Computed values

4H-SiC, (N_C–As_Si) defect complex, 4H polytype, charge +1, spin 1/2, on the hexagonal site of C and the quasi-cubic site of Si, about Cs symmetry, nucleus: C with 4 Si at 1.86 to 1.90 Å, 4.67 Å from the atom with the most spin, mean of 2 alike by hybrid DFT (HSE06) → principal ¹³C hyperfine value (smallest in size) 13.2 MHz, principal ¹³C hyperfine value (middle in size) 13.2 MHz, principal ¹³C hyperfine value (largest in size) 16.4 MHz, core-polarization part of the isotropic ¹³C hyperfine coupling -0.69 MHz